With DFT-LDA, we obtain for Si$_3$Ge$_2$Sn (space group P3m1) (remark: doubtful: it includes the strain energy of another functional's geometry) an energy of formation of 0.1 eV/atom.
Calculations on Hf$_3$Fe$_3$Pb$_2$Ge (space group P-6) with MS2 (remark: doubtful: it includes the strain energy of another functional's geometry) yield an energy of formation of -0.2 eV/atom.
Calculations on NaAg$_2$Cu$_3$Cl$_6$ (space group P31m) with PBE+D4 (remark: doubtful: it includes the strain energy of another functional's geometry) yield an energy of formation of -0.6 eV/atom.
With GGA-PBE, we obtain for InGaPSb (space group P3m1) an energy of formation of -0.1 eV/atom.
With PET-OMAD-S (machine-learned potential), we obtain for a sheet of PbSe (space group Cmcm) (1 layer) (remark: doubtful: it includes the strain energy of another functional's geometry) an energy of formation of -0.4 eV/atom.
With GGA-PBE, we obtain for PbCaTi2O6 (space group I-42m) an energy of formation of -2.7 eV/atom.
Calculations on Rb$_2$Cd$_8$As$_3$P$_3$ (space group P2/m) with GGA-PBEsol (remark: doubtful: it includes the strain energy of another functional's geometry) yield an energy of formation of -0.2 eV/atom.
Calculations on chalcopyrite cadmium germanium arsenide (space group I-42d) with DFT-LDA (remark: doubtful: it includes the strain energy of another functional's geometry) yield an energy of formation of 0.0 eV/atom. Measurements on it find a formation enthalpy of -0.168 eV/atom.
Calculations on LaYTaNbO$_8$ (space group C2) with r2SCAN+rVV10 (remark: doubtful: it includes the strain energy of another functional's geometry) yield an energy of formation of -3.5 eV/atom.
With r2SCAN meta-GGA, we obtain for ScNbSi (space group Fmmm) an energy of formation of -0.7 eV/atom.
With PBE+D3(BJ), we obtain for NbMoSe$_2$Te$_2$ (space group P-6m2) an energy of formation of -0.6 eV/atom.
With rev-vdW-DF2, we obtain for ScInN$_2$ (space group Pmmn) (remark: doubtful: it includes the strain energy of another functional's geometry) an energy of formation of -0.9 eV/atom.